hydroxylated (111) surface of MgO with a bridging OH coverage of 13.1 nm⁻², surface O atom (bonded to H and 3 Mg, and to Mg of the adsorbate; 0.1 Å above the adsorbate-free surface's top heavy atom; one of 2 alike) beside the adsorbed product of the step O-H* + MgCp2 → O-Mg(C5H5)* + CpH, adsorbed at an areal density of 1.09/nm²; r²SCAN ΔSCF on r²SCAN+rVV10 geometries (remark: its lab check passed, but had no case like this; the product may have lower forms); core-level O 1s binding energy (from the vacuum level of the adsorbate-free surface, calibrated to one measured line): 534.65 eV; core-level O 1s binding-energy shift (relative to the substrate's own line): 2.42 eV; initial-state part of the O 1s shift (relative to the substrate's own line): 1.75 eV; final-state (screening) part of the O 1s shift (relative to the substrate's own line): 0.67 eV
hydroxylated β-Ga2O3(010) surface with 5.8 terminal and 5.8 bridging OH groups per nm², surface O atom (bonded to 2 Ga, and to Mo of the adsorbate; 1.9 Å below the adsorbate-free surface's top heavy atom) beside the adsorbed product of the step O-H* + MoO2Cl2 → O-MoO2Cl* + HCl, adsorbed at an areal density of 0.73/nm²; PBEsol ΔSCF on r²SCAN+rVV10 geometries (remark: its lab check passed, but had no case like this; the product may have lower forms); core-level O 1s binding energy (from the vacuum level of the adsorbate-free surface, calibrated to one measured line): 536.32 eV; core-level O 1s binding-energy shift (relative to the substrate's own line): 0.55 eV
dried a-SiO2 with strained, exposed Si atoms and 1.4 free OH groups per nm², surface O atom (bonded to Si, and to O of the adsorbate; 0.5 Å below the adsorbate-free surface's top heavy atom) beside adsorbed atomic O, adsorbed at an areal density of 0.69/nm²; r²SCAN ΔSCF on r²SCAN+rVV10 geometries (remark: its lab check passed, but had no case like this; one small patch, and a learned potential made the glass; the surface is metastable, as it has a lower form; a bond of the surface opens; less sure, as electrons probably drifted into a level that the hole pulls down); core-level O 1s binding energy (from the vacuum level of the adsorbate-free surface, calibrated to one measured line): 539.46 eV; core-level O 1s binding-energy shift (relative to the substrate's own line): 1.30 eV; final-state (screening) part of the O 1s shift (relative to the substrate's own line): -0.29 eV
hydroxylated α-Al2O3(0001), with 15.3 bridging OH per nm², O atom (in a molecule with no bond to the surface; bonded to C; accepting 2 H bonds from O) of intact adsorbed acetic acid, coverage 0.73 per nm²; r²SCAN ΔSCF on r²SCAN+rVV10 geometries; core-level O 1s binding energy (from the vacuum level of the adsorbate-free surface, calibrated to one measured line): 536.64 eV; core-level O 1s binding-energy shift (relative to the substrate's own line): 2.40 eV; initial-state part of the O 1s shift (relative to the substrate's own line): 1.63 eV; final-state (screening) part of the O 1s shift (relative to the substrate's own line): 0.77 eV
amorphous Al2O3 between TiN(001) electrodes, O atom (bonded to 3 Al at 1.76 to 1.92 Å; 4.1 Å into the amorphous Al2O3 from the electrode's outer plane) in a stack; PBEsol ΔSCF on r²SCAN geometries (remark: atoms' shifts narrowly missed their lab check; one small model of the interface; the stack has a lower, rebuilt form; the oxide's binding energies are probably too high); core-level O 1s binding energy (from the Fermi level, calibrated to one measured line): 532.13 eV
uncovered (111) face of platinum, O atom (in Cl2MoO; bonded to Mo) of the adsorbed product of the step MoO2Cl2 → MoOCl2* + O*, adsorbed at an areal density of 0.94/nm²; RPBE ΔSCF on r²SCAN+rVV10 geometries (remark: its lab check passed, but had no case like this; the program warned about the relaxation's electronic state; the product may have lower forms); core-level O 1s binding energy (from the Fermi level, calibrated to one measured line): 530.13 eV
gaseous acetaldehyde (MeCHO), O atom (bonded to C), free molecule; RPBE ΔSCF on r²SCAN+rVV10 geometries; core-level O 1s binding energy (from the vacuum level, calibrated to one measured line): 538.43 eV; core-level O 1s binding-energy shift (relative to O bonded to 2 H in gaseous H2O): -1.47 eV
O/TiN(111) (1 ML in bulk-continuation N sites, 1/3 of the O present as OH), O atom (bonded to 3 Ti of the surface) of adsorbed atomic O, adsorbed at an areal density of 1.08/nm²; RPBE ΔSCF on r²SCAN+rVV10 geometries (remark: its lab check passed, but had no case like this; an idealized termination; a bond of the surface opens); core-level O 1s binding energy (from the Fermi level, calibrated to one measured line): 530.56 eV
Mo(110)-(2×1)-O (θ = 1/2, 3-fold hollow sites), surface O atom (bonded to 2 Mo, and to Hf of the adsorbate; 0.5 Å above the adsorbate-free surface's top heavy atom) beside the adsorbed product of the step HfCl4 → HfCl3* + Cl*, adsorbed at an areal density of 0.89/nm²; RPBE ΔSCF on r²SCAN+rVV10 geometries (remark: its lab check passed, but had no case like this; the product may have lower forms); core-level O 1s binding energy (from the Fermi level, calibrated to one measured line): 530.43 eV
clean NiSi(010) slab (Miller indices referred to the Pnma cell with b shortest), O atom (bonded to H and O) of intact adsorbed H2O2, adsorbed at an areal density of 0.89/nm²; PBEsol ΔSCF on r²SCAN+rVV10 geometries (remark: its lab check passed, but had no case like this; the thin slab distorts; the surface is metastable, as it has a lower form; at best metastable, as a reacted form is lower); core-level O 1s binding energy (from the Fermi level, calibrated to one measured line): 531.70 eV
bare Rh(111), O atom (in C4MoO4; bonded to C; O-C 1.17 Å) of reacted Mo(CO)6 (split into C4MoO4 (on Rh) and 2 × CO (on Rh)), coverage 1.01 per nm²; RPBE ΔSCF on r²SCAN+rVV10 geometries (remark: its lab check passed, but had no case like this; other products may be lower); core-level O 1s binding energy (from the Fermi level, calibrated to one measured line): 530.94 eV
aminated monoclinic HfO2(001), with 3.8 bridging NH2 and 3.8 bridging OH per nm², surface O atom (bonded to 2 Hf, and to Hf of the adsorbate; 0.4 Å below the adsorbate-free surface's top heavy atom) beside the adsorbed product of the step N-H* + HfCl4 → N-HfCl3* + HCl, coverage 0.95 per nm²; PBEsol ΔSCF on r²SCAN+rVV10 geometries (remark: its lab check passed, but had no case like this; the surface is metastable, as it has a lower form; the product may have lower forms); core-level O 1s binding energy (from the vacuum level of the adsorbate-free surface, calibrated to one measured line): 534.90 eV; core-level O 1s binding-energy shift (relative to the substrate's own line): 0.09 eV
Ru(0001), with a quarter layer of O in hcp hollows (2×2), surface O atom (bonded to Ru, and to Si of the adsorbate; 0.9 Å above the adsorbate-free surface's top heavy atom) beside reacted SiH3(NiPr2) (split into C6H14NSi (on O and Ru) and 3 × H (on Ru)), coverage 0.99 per nm²; RPBE ΔSCF on r²SCAN+rVV10 geometries (remark: its lab check passed, but had no case like this; other products may be lower); core-level O 1s binding energy (from the Fermi level, calibrated to one measured line): 529.22 eV
amorphous ZrO2 between TiN(001) electrodes with 5.2 more O per nm², added O atom (bonded to 2 Ti at 1.86 to 2.08 Å and 1 Zr at 1.99 Å; 1.7 Å into the amorphous ZrO2 from the electrode's outer plane) at interstitial O (1.7 Å into the amorphous ZrO2 from the electrode's outer plane) in a stack; PBEsol ΔSCF on r²SCAN geometries (remark: atoms' shifts narrowly missed their lab check; one small model of the interface; includes a wider rearrangement of the stack; atoms move off their sites; the oxide's binding energies are probably too high); core-level O 1s binding energy (from the Fermi level, calibrated to one measured line): 529.75 eV
amorphous SiO2 between W(110) electrodes with 1.8 more O per nm², mean line of the regular O atoms 3 to 5.5 Å from the metal in the amorphous SiO2 in a stack; r²SCAN ΔSCF (remark: one small model of the interface; the stack has a lower, rebuilt form; the oxide's binding energies are probably too high); core-level O 1s binding energy (from the Fermi level, calibrated to one measured line): 532.63 eV
amorphous Si3N4 with 4.3 NH2 and 4.3 NH per nm², O atom (in a molecule with no bond to the surface; bonded to C; accepting an H bond from N) of intact adsorbed HCOOH, coverage 0.86 per nm²; HSE06 ΔSCF on r²SCAN+rVV10 geometries (remark: its lab check passed, but had no case like this; one small patch, and a learned potential made the glass; the surface is metastable, as it has a lower form; less sure, as electrons probably drifted into a level that the hole pulls down); core-level O 1s binding energy (from the vacuum level of the adsorbate-free surface, calibrated to one measured line): 536.13 eV
non-crystalline InGaZnO4 carrying 6.9 OH per nm² of surface, surface O atom (bonded to H and In; donating an H bond to O; 0.4 Å above the adsorbate-free surface's top heavy atom) beside intact adsorbed SiMe2(NMe2)2, adsorbed at an areal density of 0.86/nm²; PBEsol ΔSCF on r²SCAN+rVV10 geometries (remark: its lab check passed, but had no case like this; one small patch, and a learned potential made the glass; the surface is metastable, as it has a lower form; a bond of the surface opens); core-level O 1s binding energy (from the vacuum level of the adsorbate-free surface, calibrated to one measured line): 534.88 eV; core-level O 1s binding-energy shift (relative to the substrate's own line): 0.23 eV
gaseous isopropoxodimethylindium (InMe2(OiPr)), O atom (bonded to C and In), free molecule; PBEsol ΔSCF on r²SCAN+rVV10 geometries (remark: its lab check passed, but lacked some of these elements); core-level O 1s binding energy (from the vacuum level, calibrated to one measured line): 535.95 eV; core-level O 1s binding-energy shift (relative to O bonded to 2 H in gaseous H2O): -3.96 eV
Al-doped HfO2/SiO2 gate stack on Si(001), mean line of the regular O atoms inside the amorphous SiO2 on the channel's lower face in a stack; r²SCAN ΔSCF on HSE06 geometries (remark: one small model of the interface; includes this model's interface dipole); core-level O 1s binding energy (from the valence band maximum of Si, calibrated to one measured line): 532.35 eV
uncovered (111) face of copper, O atom (bonded to C, and to Cu of the surface; one of 2 alike) of intact adsorbed W(CO)6, adsorbed at an areal density of 1.14/nm²; RPBE ΔSCF on r²SCAN+rVV10 geometries (remark: its lab check passed, but had no case like this; at best metastable, as a reacted form is lower); core-level O 1s binding energy (from the Fermi level, calibrated to one measured line): 531.70 eV
orthorhombic Hf0.5Zr0.5O2 between W(001) electrodes, O atom (bonded to 2 Hf at 2.10 to 2.14 Å and 2 W at 2.17 Å; 1.5 Å into the orthorhombic Hf0.5Zr0.5O2 from the electrode's outer plane that the polarization points towards) in a stack; LAK ΔSCF on r²SCAN geometries (remark: atoms' shifts narrowly missed their lab check; one small model of the interface; the oxide's binding energies are probably too high); core-level O 1s binding energy (from the Fermi level, calibrated to one measured line): 531.04 eV
m-HfO2(001) between two TaC(001) contacts, O atom (bonded to 2 Hf at 1.92 to 1.96 Å with an angle of 110°; 2.4 Å into the monoclinic HfO2(001) from the electrode's outer plane) in a stack; LAK ΔSCF on r²SCAN geometries (remark: atoms' shifts narrowly missed their lab check; one small model of the interface; the oxide's binding energies are probably too high); core-level O 1s binding energy (from the Fermi level, calibrated to one measured line): 530.69 eV
metal-insulator-metal structure with Mo(110) electrodes and an amorphous Al2O3 dielectric, O atom (bonded to 2 Al at 1.70 to 1.80 Å and 1 Mo at 2.37 Å; 2.4 Å into the amorphous Al2O3 from the electrode's outer plane) in a stack; LAK ΔSCF on r²SCAN geometries (remark: atoms' shifts narrowly missed their lab check; one small model of the interface; the stack has a lower, rebuilt form; the oxide's binding energies are probably too high); core-level O 1s binding energy (from the Fermi level, calibrated to one measured line): 530.68 eV
hydroxylated w-ZnO(0001) with a bridging OH coverage of 5.6 nm⁻², surface O atom (bonded to 2 H and Zn; donating 2 H bonds to O; 0.5 Å above the adsorbate-free surface's top heavy atom) beside reacted acetic acid (split into C2H3O2 (on Zn) and H (on O)), adsorbed at an areal density of 0.92/nm²; HSE06 ΔSCF on r²SCAN+rVV10 geometries (remark: the slab has an unscreened polarization field; the slab's own field lowers the top's lines by roughly 0.2 eV against the substrate's; other products may be lower); core-level O 1s binding energy (from the vacuum level of the adsorbate-free surface, calibrated to one measured line): 536.30 eV; core-level O 1s binding-energy shift (relative to the substrate's own line): 3.19 eV
amorphous Al2O3 on bixbyite In2O3(001), mean line of the regular O atoms inside the amorphous Al2O3 in a stack; HSE06 ΔSCF (remark: one small model of the interface; includes this model's interface dipole); core-level O 1s binding energy (from the valence band maximum of bixbyite In2O3, calibrated to one measured line): 528.22 eV
bare CoSi2(111), ending in a Si-Co-Si trilayer, O atom (bonded to C, and to Si of the surface; one of 2 alike) of intact adsorbed CO2, coverage 0.91 per nm²; PBEsol ΔSCF on r²SCAN+rVV10 geometries (remark: its lab check passed, but had no case like this); core-level O 1s binding energy (from the Fermi level, calibrated to one measured line): 531.74 eV
gaseous tris(acetylacetonato)cobalt (Co(acac)3), O atom (bonded to C and Co; one of 6 alike), free molecule; RPBE ΔSCF on r²SCAN+rVV10 geometries; core-level O 1s binding energy (from the vacuum level, calibrated to one measured line): 536.52 eV; core-level O 1s binding-energy shift (relative to O bonded to 2 H in gaseous H2O): -3.38 eV
metal-insulator-metal structure with W(110) electrodes and an amorphous HfO2 dielectric, O atom (bonded to 1 Hf at 2.04 Å and 3 W at 2.09 to 2.16 Å; 1.2 Å outside the electrode's outer plane) in a stack; r²SCAN ΔSCF (remark: atoms' shifts narrowly missed their lab check; one small model of the interface; the stack has a lower, rebuilt form; the oxide's binding energies are probably too high); core-level O 1s binding energy (from the Fermi level, calibrated to one measured line): 531.68 eV
(2×1)-reconstructed Si(100) surface with one Si–OH and one Si–H per dimer, all Si–OH on the same side of the row, surface O atom (bonded to H, and to Al of the adsorbate; 0.4 Å below the adsorbate-free surface's top heavy atom) beside reacted AlMe3 (split into C2H7AlO (with OH from the slab, on O) and CH3 (on Si)), adsorbed at an areal density of 0.85/nm²; r²SCAN ΔSCF on r²SCAN+rVV10 geometries (remark: its lab check passed, but had no case like this; other products may be lower); core-level O 1s binding energy (from the vacuum level of the adsorbate-free surface, calibrated to one measured line): 535.40 eV
amorphous layers of HfO2 and SiO2 between TiN(001) contacts with 1.7 × 10¹⁴ cm⁻² of additional oxygen, added O atom (bonded to 1 Ti at 2.02 Å and 2 Hf at 2.08 to 2.09 Å; 2.0 Å into the amorphous HfO2 from the electrode's outer plane) at interstitial O (2.0 Å into the amorphous HfO2 from the electrode's outer plane) in a stack; r²SCAN ΔSCF (remark: atoms' shifts narrowly missed their lab check; one small model of the interface; includes a wider rearrangement of the stack; atoms move off their sites; the oxide's binding energies are probably too high); core-level O 1s binding energy (from the Fermi level, calibrated to one measured line): 530.59 eV
gaseous isocyanic acid (HNCO), O atom (bonded to C), free molecule; PBEsol ΔSCF on r²SCAN+rVV10 geometries; core-level O 1s binding energy (from the vacuum level, calibrated to one measured line): 540.33 eV; core-level O 1s binding-energy shift (relative to O bonded to 2 H in gaseous H2O): 0.43 eV
TiN(001)/m-HfO2(010)/TiN(001) (+3.7 O/nm²), O atom (bonded to 1 H at 0.97 Å, 1 Ti at 2.05 Å and 1 Hf at 2.06 Å; bonded to the added H; 2.0 Å into the monoclinic HfO2(010) from the electrode's outer plane) at interstitial H (2.2 Å into the monoclinic HfO2(010) from the electrode's outer plane) in a stack; r²SCAN ΔSCF (remark: atoms' shifts narrowly missed their lab check; one small model of the interface; the oxide's binding energies are probably too high); core-level O 1s binding energy (from the Fermi level, calibrated to one measured line): 531.93 eV